HSE06//r2SCAN+rVV10 run on single-atom Os on H-saturated diamond(111) (one H per top-layer C) (remark: the same calculation in r2SCAN+rVV10 missed its lab check on barriers; the adatom is metastable, as it's lower once it enters or rearranges the surface; it may sink or react before it hops; it has partly or wholly broken a bond of the surface; assumes that the spin changes freely along the path) finished: hopping diffusion barrier E_hop along the lowest-barrier direction = 0.629 eV
GGA-PBEsol run on single Al atom adsorbed on W(100) (remark: the same calculation in r2SCAN+rVV10 missed its lab check on barriers) finished: hopping diffusion barrier E_hop along the lowest-barrier direction = 1.398 eV, Ed (hopping, second easiest direction) = 1.702 eV, adatom–surface atom exchange barrier, Eex = 1.874 eV
GGA-PBEsol run on single Co adatom on the Mo(110) surface alloy with 25 at.% Ag in the outermost layer (remark: not checked against measurements; functionals disagree on its spin; the added element's arrangement is assumed) finished: hopping diffusion barrier E_hop along the lowest-barrier direction = 1.267 eV, adatom–surface atom exchange barrier, Eex = 1.441 eV
r2SCAN+rVV10 run on isolated Ni adatom on V(110) (remark: this method missed its lab check on barriers; the slab's magnetism may be an artefact) finished: hopping diffusion barrier E_hop along the lowest-barrier direction = 0.322 eV
r2SCAN+rVV10 run on single W adatom on the Ru(0001) surface alloy with 25 at.% Mg in the outermost layer (remark: not checked against measurements; the slab's magnetism may be an artefact; the added element's arrangement is assumed) finished: hopping diffusion barrier E_hop along the lowest-barrier direction = 2.595 eV
GGA-PBEsol run on single Y atom adsorbed on Ir(111) (remark: the same calculation in r2SCAN+rVV10 missed its lab check on barriers) finished: hopping diffusion barrier E_hop along the lowest-barrier direction = 0.248 eV
r2SCAN+rVV10 in VASP run on single Cu adatom on the Al(111) surface alloy with 25 at.% Ti in the outermost layer (remark: not checked against measurements; the adatom is metastable, as it's lower once it enters or rearranges the surface; the added element's arrangement is assumed) finished: hopping diffusion barrier E_hop along the lowest-barrier direction = 0.182 eV
r2SCAN+rVV10 run on single Bi adatom on clean α-Al2O3(0001) (remark: this method missed its lab check on barriers) finished: hopping diffusion barrier E_hop along the lowest-barrier direction = 0.431 eV
r2SCAN+rVV10 run on a single Sb adatom on Rh(110) (remark: this method missed its lab check on barriers; the slab's magnetism may be an artefact) finished: hopping diffusion barrier E_hop along the lowest-barrier direction = 0.548 eV, Ed (hopping, second easiest direction) = 1.439 eV, adatom–surface atom exchange barrier, Eex = 1.074 eV
r2SCAN+rVV10 run on single Al adatom on monolayer WSe2 under 1.5% of biaxial tension (remark: this method missed its lab check on barriers; may depend on the cell and k-mesh) finished: hopping diffusion barrier E_hop along the lowest-barrier direction = 0.230 eV
r2SCAN+rVV10 run on a single Hf adatom on Si(100)-(2×1), with one Cl on each dimer atom (remark: this method missed its lab check on barriers; the adatom is only metastable, as it can enter the surface; the adatom is metastable, as it's lower once it enters or rearranges the surface; it may sink or react before it hops; it lies within the top layers, so is no ordinary adatom; probably depends on the cell's size; assumes that the spin changes freely along the path) finished: hopping diffusion barrier E_hop along the lowest-barrier direction = 0.220 eV
RPBE run on single Ta atom adsorbed on Zn(0001) (remark: the same calculation in r2SCAN+rVV10 missed its lab check on barriers) finished: hopping diffusion barrier E_hop along the lowest-barrier direction = 1.067 eV
r2SCAN+rVV10 run on a single Zn adatom on Hf(0001) (remark: this method missed its lab check on barriers; the slab's magnetism may be an artefact) finished: hopping diffusion barrier E_hop along the lowest-barrier direction = 0.230 eV
r2SCAN+rVV10 run on single Co atom adsorbed on Ag(110) (remark: this method missed its lab check on barriers; the adatom is metastable, as it's lower once it enters or rearranges the surface) finished: hopping diffusion barrier E_hop along the lowest-barrier direction = 0.315 eV, Ed (hopping, second easiest direction) = 1.344 eV, adatom–surface atom exchange barrier, Eex = 0.282 eV
r2SCAN+rVV10 run on a single Rh adatom on Os(0001) (remark: this method missed its lab check on barriers) finished: hopping diffusion barrier E_hop along the lowest-barrier direction = 0.519 eV
RPBE run on single Al atom adsorbed on the Cu(110) surface at a biaxial tensile strain of 3% (remark: not checked against measurements; the adatom is metastable, as it's lower once it enters or rearranges the surface) finished: hopping diffusion barrier E_hop along the lowest-barrier direction = 0.163 eV, Ed (hopping, second easiest direction) = 0.964 eV, adatom–surface atom exchange barrier, Eex = 0.147 eV
GGA-PBEsol run on O/1T-HfS2 monolayer (single adatom) (remark: the same calculation in r2SCAN+rVV10 missed its lab check on barriers; the adatom is metastable, as it's lower once it enters or rearranges the surface; it may sink or react before it hops) finished: hopping diffusion barrier E_hop along the lowest-barrier direction = 1.423 eV
GGA-PBEsol run on single Pt adatom on Pt(111) with 1/4 ML of adsorbed N (remark: not checked against measurements; the added element's arrangement is assumed) finished: hopping diffusion barrier E_hop along the lowest-barrier direction = 0.475 eV
GGA-PBEsol run on single Nb atom adsorbed on Au(111) (remark: the same calculation in r2SCAN+rVV10 missed its lab check on barriers; the adatom is metastable, as it's lower once it enters or rearranges the surface) finished: hopping diffusion barrier E_hop along the lowest-barrier direction = 0.057 eV, adatom–surface atom exchange barrier, Eex = 0.335 eV
RPBE run on a single P adatom on Zr(0001) (remark: the same calculation in r2SCAN+rVV10 missed its lab check on barriers; the program warned about an electronic state; the slab's magnetism may be an artefact) finished: hopping diffusion barrier E_hop along the lowest-barrier direction = 0.150 eV
rev-vdW-DF2 run on Na/β-Mo2N(001) (single adatom, clean surface) (remark: the same calculation in r2SCAN+rVV10 missed its lab check on barriers) finished: hopping diffusion barrier E_hop along the lowest-barrier direction = 0.127 eV
rev-vdW-DF2 run on Mg monomer on bare InAs(110) (remark: the same calculation in r2SCAN+rVV10 missed its lab check on barriers; the adatom is metastable, as it's lower once it enters or rearranges the surface) finished: hopping diffusion barrier E_hop along the lowest-barrier direction = 0.630 eV, Ed (hopping, second easiest direction) = 0.990 eV
RPBE run on single Si adatom on a clean WC(0001) slab terminated by W (remark: the same calculation in r2SCAN+rVV10 missed its lab check on barriers) finished: hopping diffusion barrier E_hop along the lowest-barrier direction = 0.395 eV
rev-vdW-DF2 run on Mg₁ on bare wurtzite ZnO(10-10) (remark: the same calculation in r2SCAN+rVV10 missed its lab check on barriers; the adatom is metastable, as it's lower once it enters or rearranges the surface) finished: hopping diffusion barrier E_hop along the lowest-barrier direction = 0.278 eV, Ed (hopping, second easiest direction) = 1.330 eV
GGA-PBEsol run on single Mo adatom on monolayer h-BN under 3% of biaxial tension (remark: the same calculation in r2SCAN+rVV10 missed its lab check on barriers; a barrier under about 0.01 eV isn't resolved; a closer site of lower spin may have been missed) finished: hopping diffusion barrier E_hop along the lowest-barrier direction = 0.000 eV
r2SCAN+rVV10 run on single Au atom adsorbed on the Co(0001) surface at a biaxial tensile strain of 3% (remark: not checked against measurements) finished: hopping diffusion barrier E_hop along the lowest-barrier direction = 0.114 eV
r2SCAN+rVV10 run on Ga/β-Si3N4(0001) (single adatom, clean surface) (remark: this method missed its lab check on barriers; the adatom is metastable, as it's lower once it enters or rearranges the surface; the surface is metastable, as it has a lower form) finished: hopping diffusion barrier E_hop along the lowest-barrier direction = 0.620 eV
GGA-PBEsol run on single Au adatom on monolayer WS2 (remark: the same calculation in r2SCAN+rVV10 missed its lab check on barriers) finished: hopping diffusion barrier E_hop along the lowest-barrier direction = 0.008 eV
r2SCAN+rVV10 run on a single Ta adatom on bare Ge(100), with buckled dimers (p(2×2)) (remark: this method missed its lab check on barriers; it lies within the top layers, so is no ordinary adatom; may depend on the cell and k-mesh; assumes that the spin changes freely along the path) finished: hopping diffusion barrier E_hop along the lowest-barrier direction = 2.380 eV
GGA-PBEsol run on Pb monomer on bare GaN(10-10) (remark: the same calculation in r2SCAN+rVV10 missed its lab check on barriers; assumes that the spin changes freely along the path) finished: hopping diffusion barrier E_hop along the lowest-barrier direction = 0.346 eV, Ed (hopping, second easiest direction) = 1.255 eV
rev-vdW-DF2 run on Pb/1T-PtS2 monolayer (single adatom) (remark: the same calculation in r2SCAN+rVV10 missed its lab check on barriers) finished: hopping diffusion barrier E_hop along the lowest-barrier direction = 0.067 eV
rev-vdW-DF2 run on isolated Pd adatom on TiN(111) with O adsorbed at full coverage on the would-be N sites of the next layer (remark: the same calculation in r2SCAN+rVV10 missed its lab check on barriers; an idealized termination) finished: hopping diffusion barrier E_hop along the lowest-barrier direction = 0.137 eV